Calculated properties

Calculations on HfZrAg2 intermetallic (P4mm) with PET-OMAD-S (machine-learned potential) yield a modulus of rigidity (Hill average) of 50.06 GPa, a Young's modulus (Voigt–Reuss–Hill average) of 131.3 GPa, a C11 of 149.9 GPa, a C12 of 111.0 GPa, a C13 of 91.35 GPa and a C33 of 159.9 GPa. Calculations on WRu2Ir (Ama2) with MACE-MPA-0 (machine-learned potential) yield a modulus of rigidity (Hill average) of 204.7 GPa, a Young's modulus (Voigt–Reuss–Hill average) of 522.1 GPa, a Poisson's ratio from the Hill-averaged bulk and shear moduli of 0.275, a vL (polycrystal) of 6.336 km/s, a shear sound speed (polycrystalline) of 3.528 km/s and a θD from elastic constants of 478.6 K. Calculations on zirconium gold germanide (Zr4AuGe) (I422) with PET-OMAD-S (machine-learned potential) yield a modulus of rigidity (Hill average) of 38.61 GPa, a Young's modulus (Voigt–Reuss–Hill average) of 103.8 GPa, a C11 of 160.3 GPa, a C12 of 90.69 GPa, a C13 of 84.66 GPa and a C33 of 154.9 GPa. Calculations on Zn4SSeTe2 (Cm) with PET-OMat-S (machine-learned potential) yield a modulus of rigidity (Hill average) of 23.11 GPa, a Young's modulus (Voigt–Reuss–Hill average) of 59.97 GPa, a Poisson's ratio from the Hill-averaged bulk and shear moduli of 0.297, a vL (polycrystal) of 3.973 km/s, a shear sound speed (polycrystalline) of 2.133 km/s and a θD from elastic constants of 240.4 K. Calculations on In7P6As (R3m) with DFT-PBEsol yield a modulus of rigidity (Hill average) of 31.39 GPa, a Young's modulus (Voigt–Reuss–Hill average) of 81.12 GPa, a C11 of 113.8 GPa, a C12 of 44.08 GPa and a C13 of 37.08 GPa. Calculations on cesium strontium magnesium bromide (Cs2SrMgBr6) (Fm-3m) with DFT-PBEsol yield a modulus of rigidity (Hill average) of 11.08 GPa, a Young's modulus (Voigt–Reuss–Hill average) of 28.69 GPa, a C11 of 47.65 GPa, a C12 of 11.06 GPa and a C44 of 7.83 GPa. Calculations on Hg2Zn3S2Te3 (R3m) with PET-MAD-S 1.6 (machine-learned potential) yield a modulus of rigidity (Hill average) of 19.36 GPa, a Young's modulus (Voigt–Reuss–Hill average) of 51.34 GPa, a C11 of 76.77 GPa, a C12 of 33.88 GPa, a C13 of 32.30 GPa and a C33 of 92.39 GPa. With PET-OMat-S (machine-learned potential), we obtain for lithium silver iodide (Li4AgI5) (R3m) a modulus of rigidity (Hill average) of 4.61 GPa, a Young's modulus (Voigt–Reuss–Hill average) of 12.64 GPa, a C11 of 23.92 GPa, a C12 of 13.35 GPa, a C13 of 11.73 GPa and a C33 of 25.01 GPa. Calculations on Ca4NiPt3Ga2 (Cm) with PET-OMat-S (machine-learned potential) yield a modulus of rigidity (Hill average) of 33.12 GPa, a Young's modulus (Voigt–Reuss–Hill average) of 86.60 GPa, a highest Γ-point phonon frequency of the simulation cell of 229.2 cm⁻¹, an E_mix (ref. Ca2Ni2Ga and Ca2Pt2Ga, both Immm) of -8.176 meV/atom, a Poisson's ratio from the Hill-averaged bulk and shear moduli of 0.307 and a vL (polycrystal) of 4.010 km/s. With DFT-PBEsol, we obtain for scandium indium telluride (ScIn3Te6) (R3) a modulus of rigidity (Hill average) of 11.64 GPa, a Young's modulus (Voigt–Reuss–Hill average) of 32.36 GPa, a C11 of 71.71 GPa, a C12 of 45.27 GPa, a C13 of 36.42 GPa and a C33 of 65.57 GPa. With DFT-PBEsol, we obtain for GaTaSe4 (P2/c) a modulus of rigidity (Hill average) of 20.56 GPa, a Young's modulus (Voigt–Reuss–Hill average) of 51.53 GPa, a Poisson's ratio from the Hill-averaged bulk and shear moduli of 0.253, a vL (polycrystal) of 3.078 km/s, a shear sound speed (polycrystalline) of 1.769 km/s and a θD from elastic constants of 203.2 K. With PET-OMAD-S+D3(BJ) (machine-learned potential), we obtain for BaCdOTe (P63mc) a modulus of rigidity (Hill average) of 19.82 GPa, a Young's modulus (Voigt–Reuss–Hill average) of 52.32 GPa, a C11 of 84.61 GPa, a C12 of 51.56 GPa, a C13 of 31.60 GPa and a C33 of 55.79 GPa. Calculations on Cs4TlICl4 (I4/m) with PET-OMat-S (machine-learned potential) yield a modulus of rigidity (Hill average) of 5.50 GPa, a Young's modulus (Voigt–Reuss–Hill average) of 14.21 GPa, a highest Γ-point phonon frequency of the simulation cell of 120.6 cm⁻¹, an E_mix (ref. Cs4TlCl5 and Cs4TlI5, both I4) of 10.38 meV/atom, a Poisson's ratio from the Hill-averaged bulk and shear moduli of 0.292 and a vL (polycrystal) of 2.251 km/s. With MEAM (force field), we obtain for MnCo4 intermetallic (I4/m) a modulus of rigidity (Hill average) of 73.86 GPa, a Young's modulus (Voigt–Reuss–Hill average) of 196.1 GPa, a C11 of 274.1 GPa, a C12 of 141.6 GPa, a C13 of 151.7 GPa and a C33 of 263.5 GPa. Calculations on KO2Cl (C2/c) with MACE-MPA-0 (machine-learned potential) (remark: doubtful: the cell is unstable against strain in DFT) yield a modulus of rigidity (Hill average) of 5.42 GPa, a Young's modulus (Voigt–Reuss–Hill average) of 14.49 GPa, a Poisson's ratio from the Hill-averaged bulk and shear moduli of 0.337, a vL (polycrystal) of 3.267 km/s, a shear sound speed (polycrystalline) of 1.619 km/s and a θD from elastic constants of 194.9 K. Calculations on SrAu2Sn2 intermetallic (P21/m) with PET-OMat-S (machine-learned potential) yield a modulus of rigidity (Hill average) of 11.50 GPa, a Young's modulus (Voigt–Reuss–Hill average) of 32.37 GPa, a Poisson's ratio from the Hill-averaged bulk and shear moduli of 0.408, a vL (polycrystal) of 2.836 km/s, a shear sound speed (polycrystalline) of 1.120 km/s and a θD from elastic constants of 127.5 K. With DFT-PBEsol, we obtain for Cd4SSeTe2 (P3m1) a modulus of rigidity (Hill average) of 14.30 GPa, a Young's modulus (Voigt–Reuss–Hill average) of 38.93 GPa, a C11 of 66.81 GPa, a C12 of 38.88 GPa, a C13 of 33.84 GPa and a C33 of 75.24 GPa. With DFT-PBEsol, we obtain for Li2CdSnTeSe3 (Cm) a modulus of rigidity (Hill average) of 12.12 GPa, a Young's modulus (Voigt–Reuss–Hill average) of 32.32 GPa, a highest Γ-point phonon frequency of the simulation cell of 360.5 cm⁻¹, an E_mix (ref. Li2CdSnTe4 and Li2CdSnSe4, both I-42m) of 4.059 meV/atom, a Poisson's ratio from the Hill-averaged bulk and shear moduli of 0.334 and a vL (polycrystal) of 3.218 km/s. With DFT-PBEsol, we obtain for CsRbLi4BiSb (Pmm2) a modulus of rigidity (Hill average) of 10.10 GPa, a Young's modulus (Voigt–Reuss–Hill average) of 25.10 GPa, a highest Γ-point phonon frequency of the simulation cell of 386.7 cm⁻¹, an E_mix (ref. CsRbLi4Sb2 and CsRbLi4Bi2, both Pmm2) of 0.275 meV/atom, a Poisson's ratio from the Hill-averaged bulk and shear moduli of 0.242 and a vL (polycrystal) of 2.757 km/s. With DFT-HSE06, we obtain for TiNb2Cr (P4/mmm) (remark: doubtful: the cell is unstable against strain in DFT) a modulus of rigidity (Hill average) of 52.52 GPa, a Young's modulus (Voigt–Reuss–Hill average) of 142.7 GPa, a C11 of 326.0 GPa, a C12 of 94.51 GPa, a C13 of 112.7 GPa and a C33 of 236.7 GPa. With DFT-PBEsol, we obtain for Ac4AsPH4Br2 (C2/m) a modulus of rigidity (Hill average) of 38.57 GPa, a Young's modulus (Voigt–Reuss–Hill average) of 94.05 GPa, a highest Γ-point phonon frequency of the simulation cell of 1016 cm⁻¹, an E_mix (ref. Ac2PH2Br and Ac2AsH2Br, both P-3m1) of 1.349 meV/atom, a Poisson's ratio from the Hill-averaged bulk and shear moduli of 0.219 and a vL (polycrystal) of 3.779 km/s. With MACE-MPA-0 (machine-learned potential), we obtain for palladium cobalt silicide (PdCoSi2) (P21) a modulus of rigidity (Hill average) of 55.41 GPa, a Young's modulus (Voigt–Reuss–Hill average) of 152.0 GPa, a Poisson's ratio from the Hill-averaged bulk and shear moduli of 0.371, a vL (polycrystal) of 6.029 km/s, a shear sound speed (polycrystalline) of 2.728 km/s and a θD from elastic constants of 396.2 K. With MACE-MPA-0 (machine-learned potential), we obtain for Al4SbPBi2 (I-4) a modulus of rigidity (Hill average) of 22.32 GPa, a Young's modulus (Voigt–Reuss–Hill average) of 58.74 GPa, a C11 of 72.43 GPa, a C12 of 41.62 GPa, a C13 of 43.72 GPa and a C33 of 76.19 GPa. With PET-OMat-S (machine-learned potential), we obtain for Ge5S2Te3 (Cm) a modulus of rigidity (Hill average) of 18.55 GPa, a Young's modulus (Voigt–Reuss–Hill average) of 46.38 GPa, a Poisson's ratio from the Hill-averaged bulk and shear moduli of 0.250, a vL (polycrystal) of 3.260 km/s, a shear sound speed (polycrystalline) of 1.882 km/s and a θD from elastic constants of 210.8 K. With SevenNet-0 (machine-learned potential), we obtain for W3Si5Ge (C2) a modulus of rigidity (Hill average) of 40.27 GPa, a Young's modulus (Voigt–Reuss–Hill average) of 113.4 GPa, a highest Γ-point phonon frequency of the simulation cell of 321.4 cm⁻¹, an E_mix (ref. WSi2 and WGe2, both P6222) of 1.678 meV/atom, a Poisson's ratio from the Hill-averaged bulk and shear moduli of 0.408 and a vL (polycrystal) of 5.078 km/s. With SevenNet-0 (machine-learned potential), we obtain for strontium tin hydride (SrSnH6) (Fm-3m) a modulus of rigidity (Hill average) of 12.30 GPa, a Young's modulus (Voigt–Reuss–Hill average) of 31.27 GPa, a C11 of 50.13 GPa, a C12 of 9.12 GPa, a C44 of 8.62 GPa and a Poisson's ratio from the Hill-averaged bulk and shear moduli of 0.271. Calculations on Ba3GeS4O (R3m) with MACE-MPA-0 (machine-learned potential) yield a modulus of rigidity (Hill average) of 15.97 GPa, a Young's modulus (Voigt–Reuss–Hill average) of 42.60 GPa, a highest Γ-point phonon frequency of the simulation cell of 640.2 cm⁻¹, an E_mix (ref. Ba3GeO5 and Ba3GeS5, both P-43m) of -2.320 meV/atom, a Poisson's ratio from the Hill-averaged bulk and shear moduli of 0.334 and a vL (polycrystal) of 4.025 km/s. Calculations on indium gallium antimonide (InGa3Sb2) (P-3m1) with SevenNet-l3i5 (machine-learned potential) yield a modulus of rigidity (Hill average) of 2.33 GPa, a Young's modulus (Voigt–Reuss–Hill average) of 6.83 GPa, a highest Γ-point phonon frequency of the simulation cell of 82.81 cm⁻¹, a Poisson's ratio from the Hill-averaged bulk and shear moduli of 0.469, a vL (polycrystal) of 2.493 km/s and a shear sound speed (polycrystalline) of 0.606 km/s. With DFT-PBEsol, we obtain for In2GaPSb2 (P3m1) a modulus of rigidity (Hill average) of 25.78 GPa, a Young's modulus (Voigt–Reuss–Hill average) of 66.24 GPa, a C11 of 88.79 GPa, a C12 of 34.47 GPa, a C13 of 28.96 GPa and a C33 of 99.49 GPa. Calculations on MnZn3Se4 (P-43m) with MACE-MPA-0 (machine-learned potential) yield a modulus of rigidity (Hill average) of 16.82 GPa, a Young's modulus (Voigt–Reuss–Hill average) of 41.68 GPa, a C11 of 45.55 GPa, a C12 of 17.10 GPa, a C44 of 18.82 GPa and a highest Γ-point phonon frequency of the simulation cell of 206.2 cm⁻¹. Calculations on aluminum indium nitride (AlIn2N3) (Imm2) with DFT-PBEsol yield a modulus of rigidity (Hill average) of 70.35 GPa, a Young's modulus (Voigt–Reuss–Hill average) of 183.3 GPa, a Poisson's ratio from the Hill-averaged bulk and shear moduli of 0.303, a hardness (Vickers, empirical estimate) of 10.62 GPa and a vL (polycrystal) of 6.399 km/s. Calculations on La2InN (P63/mmc) with PET-OMat-S (machine-learned potential) yield a modulus of rigidity (Hill average) of 21.32 GPa, a Young's modulus (Voigt–Reuss–Hill average) of 56.69 GPa, a C11 of 78.60 GPa, a C12 of 38.58 GPa, a C13 of 42.18 GPa and a C33 of 100.6 GPa.